Computed values

r2SCAN+SOC predicts that intermetallic TaVMoRu (P4mm) has an electronic DOS in a window of about ±0.2 eV centered on the Fermi energy of 0.373 states/eV per atom and a ⟨v_F⟩ of 3.875 10⁵ m/s.
DFT (r2SCAN) predicts that the molybdenum arsenide MoAs₂ (C2/m) (+3% [001] uniaxial strain) (remark: without LO-TO splitting) has a highest Γ-point phonon frequency of 301 cm^-1.
optB88-vdW gives the barium palladium antimonide BaPdSb₂ (Cmcm) (remark: doubtful) an electronic DOS in a window of about ±0.2 eV centered on the Fermi energy of 0.305 states/eV per atom.
DFT-PBEsol gives the silver indium gallium oxide Ag₂InGaO₄ (Pmma) a m_e* of 0.30 m₀.